When the band of the symmetric N-C stretch of CH3 bonded to N (3 modes per cell) at the reacting site after the step O-H* + Hf(NMe2)4 → O-Hf(NMe2)3* + HNMe2 on β-Si3N4(0001) with 6.0 OH and 6.0 NH per nm² (1.5 nm² cell) is calculated with r2SCAN+rVV10 (remark: not checked against measurements; the product may have lower forms), the I_IR per cell (E ⊥ surface) is 92 km/mol.
We ran PBEsol on the band of the antisymmetric Si-C stretch of CH3 bonded to Si (mixed with the rock of CH3 bonded to Si; motion of the slab's own bonds; one mode per cell) on amorphous SiO2 with 4.1 Si-CH3 per nm² (1.5 nm² cell) (remark: not checked against measurements; one small patch, and a learned potential made the glass; rough, from few k-points) and found that its in-plane IR intensity per cell (x + y) is 380 km/mol.
When the band of the Ti-O stretch of O bonded to Ga and Ti (one mode per cell) at the reacting site after the step O-H* + TiCl4 → O-TiCl3* + HCl on a-InGaZnO4 (6.9 OH/nm²) (1.2 nm² cell) is calculated with PBEsol (remark: not checked against measurements; one small patch, and a learned potential made the glass; the product may have lower forms; rough, from few k-points), the in-plane IR intensity per cell (x + y) is 280 km/mol.
When the band of the rock of CH3 bonded to C (the 2nd highest in wavenumber of 5 such; 4 modes per cell) at the reacting site after the step Si-H* + Mo(NtBu)2(NMe2)2 → Si-Mo(NtBu)2(NMe2)* + HNMe2 on Si(100)-(2×1) with the dangling bond of each dimer atom saturated by H (1.2 nm² cell) is calculated with PBEsol (remark: not checked against measurements; the product may have lower forms; rough, from few k-points), the in-plane IR intensity per cell (x + y) is 3.8 km/mol.